Crystal; Symmetry; Case; Functional; Remark; Result
indium gallium zinc oxide (InGaZnO4); P2/m; aluminum–vacancy defect pair (AlGa–VGa), Ga and Zn ordered in rows, charge -3, atom: Ga with 5 O at 1.87 to 2.02 Å, 3.0 Å from the defect; r2SCAN ΔSCF; such values missed their lab check, which had only other elements; "core-level Ga 2p binding-energy shift (relative to the perfect crystal) -1.38 eV; initial-state part of the Ga 2p shift (relative to the perfect crystal) -1.38 eV; final-state (screening) part of the Ga 2p shift (relative to the perfect crystal) 0.00 eV"
alpha-Al2O3; R-3c; Ga on Al's site next to a vacancy of O, charge +2, atom: Ga with 5 O at 1.82 to 2.06 Å, part of the defect; PBEsol ΔSCF on r2SCAN geometries; such values missed their lab check, which had only other elements; core-level Ga 2p binding-energy shift (relative to Ga on Al's site at charge 0) 1.20 eV
amorphous oxide with a metal composition of In:Ga:Zn = 4:2:3; -; "Ga atom (neighbours O at 1.79, 1.93, 1.99, 2.00 and 2.02 Å; nearest metal Ga at 2.92 Å), quenched sample no. 4, free of defects"; HSE06 ΔSCF on r2SCAN geometries; "not checked against measurements; a learned potential made the glass"; core-level Ga 2p binding-energy shift (relative to its element's mean in the defect-free film) -0.40 eV
glassy Ga2O3; -; metal with a share of the trapped electrons at an O vacancy (charge 0); r2SCAN ΔSCF; "not checked against measurements; a learned potential made the glass; some sites include a lasting rearrangement of the glass"; "core-level Ga 2p binding-energy shift (relative to its element's mean in the defect-free film, mean over 33 sites where that is Ga) -0.29 eV; core-level Ga 2p binding-energy shift (relative to its element's mean in the defect-free film, lowest of 33 sites where that is Ga) -0.96 eV; core-level Ga 2p binding-energy shift (relative to its element's mean in the defect-free film, highest of 33 sites where that is Ga) 0.24 eV; scatter (1σ) of the core-level Ga 2p binding-energy shift (over 33 sites where that is Ga) 0.31 eV; core-level Ga 2p binding-energy shift (relative to its element's mean in the defect-free film, mean over the 22 sites where it's bonded to 3 O) -0.23 eV; core-level Ga 2p binding-energy shift (relative to its element's mean in the defect-free film, mean over the 10 sites where it's bonded to 4 O) -0.38 eV"
fully strained Al0.25Ga0.75N epilayer on GaN(0001); -; "Ga atom (bonded to 4 N at 1.93 to 1.95 Å; 2.4 Å from the defect's centre; 6.1 Å into the GaN from the interface at the Ga face (0001) of GaN) at interstitial H (charge +1; 5.4 Å into the GaN from the interface at the N face (000-1) of GaN) in a stack"; HSE06 ΔSCF; "atoms' shifts narrowly missed their lab check; one small model of the interface; the alloy is an ordered stand-in"; core-level Ga 2p binding-energy shift (relative to the same atom without the defect) 0.41 eV
amorphous oxide with a metal composition of In:Ga:Zn = 3:1:2; -; "Ga atom (neighbours O at 1.82, 1.82, 1.84 and 1.93 Å; nearest metal Zn at 2.80 Å), quenched sample no. 2, free of defects"; LAK ΔSCF on r2SCAN geometries; "not checked against measurements; a learned potential made the glass"; core-level Ga 2p binding-energy shift (relative to its element's mean in the defect-free film) -0.18 eV
amorphous oxide with a metal composition of In:Ga:Zn = 1:2:1; -; "Ga atom (with a share of the trapped electrons; neighbours O at 1.83, 1.89 and 1.91 Å; nearest metal In at 2.92 Å; 1.68 Å from the defect) at an O vacancy (charge 0; the missing O was bonded to 1 In and 2 Ga; nearest metals In at 1.6 Å, Ga at 1.7 Å, Ga at 2.9 Å, In at 3.1 Å and Zn at 3.4 Å)"; HSE06 ΔSCF on r2SCAN geometries; "not checked against measurements; a learned potential made the glass; includes a lasting rearrangement of the glass"; core-level Ga 2p binding-energy shift (relative to its element's mean in the defect-free film) -0.50 eV
indium gallium oxide (amorphous, 1 In per 1 Ga); -; metal atom (of those within 4 Å) whose 1s level changes most at interstitial H (charge +1); LAK ΔSCF on r2SCAN geometries; "not checked against measurements; a learned potential made the glass; without the cell's charged background, about 0.2 eV higher per unit of positive charge; some sites include a lasting rearrangement of the glass"; "core-level Ga 2p binding-energy shift (relative to its element's mean in the defect-free film, mean over 6 sites where that is Ga) 0.27 eV; core-level Ga 2p binding-energy shift (relative to its element's mean in the defect-free film, lowest of 6 sites where that is Ga) -0.19 eV; core-level Ga 2p binding-energy shift (relative to its element's mean in the defect-free film, highest of 6 sites where that is Ga) 0.59 eV; core-level In 3d binding-energy shift (relative to its element's mean in the defect-free film, mean over 10 sites where that is In) 0.40 eV; core-level In 3d binding-energy shift (relative to its element's mean in the defect-free film, lowest of 10 sites where that is In) 0.03 eV; core-level In 3d binding-energy shift (relative to its element's mean in the defect-free film, highest of 10 sites where that is In) 0.77 eV"
wurtzite GaN; P63mc; Be on Ga's site, charge -1, atom: Ga with 4 N at 1.93 to 1.98 Å, 3.1 Å from the defect; PBEsol ΔSCF on r2SCAN geometries; such values missed their lab check, which had only other elements; core-level Ga 2p binding-energy shift (relative to the perfect crystal) -0.45 eV
amorphous In-Ga oxide (In:Ga = 1:5); -; "Ga atom (neighbours O at 1.86, 1.87, 1.89, 2.07 and 2.21 Å; nearest metal Ga at 2.72 Å; 3.47 Å from the defect) at interstitial H (charge +1; as a hydroxyl; nearest metals Ga at 2.3 Å, Ga at 2.6 Å, Ga at 2.6 Å, Ga at 2.7 Å and Ga at 2.9 Å)"; r2SCAN ΔSCF; "not checked against measurements; a learned potential made the glass; without the cell's charged background, about 0.2 eV higher per unit of positive charge"; core-level Ga 2p binding-energy shift (relative to its element's mean in the defect-free film) 0.69 eV
amorphous oxide with a metal composition of In:Ga:Zn = 2:1:1; -; "Ga atom (with a share of the trapped electrons; neighbours O at 1.91, 1.94 and 2.02 Å; nearest metal Zn at 2.48 Å; 1.62 Å from the defect) at an O vacancy (charge 0; the missing O was bonded to 1 Ga and 2 Zn; nearest metals Ga at 1.6 Å, Zn at 1.6 Å, Zn at 2.8 Å, Zn at 3.0 Å and Zn at 3.3 Å)"; LAK ΔSCF on r2SCAN geometries; "not checked against measurements; a learned potential made the glass"; core-level Ga 2p binding-energy shift (relative to its element's mean in the defect-free film) -0.31 eV
amorphous Al2O3 on amorphous In3GaZn2O8; -; "Ga atom (bonded to 6 O at 1.87 to 2.28 Å; 3.1 Å from the defect's centre; at the interface) at an O vacancy (charge 0; 2.8 Å into the amorphous In3GaZn2O8 from the interface) in a stack"; PBEsol ΔSCF on HSE06 geometries; "atoms' shifts narrowly missed their lab check; one small model of the interface; includes a wider rearrangement of the stack; not converged with the cell's size"; "core-level Ga 2p binding-energy shift (relative to the mean line inside the amorphous In3GaZn2O8 without the defect) 0.64 eV; initial-state part of the Ga 2p shift (relative to the mean line inside the amorphous In3GaZn2O8 without the defect) 0.51 eV"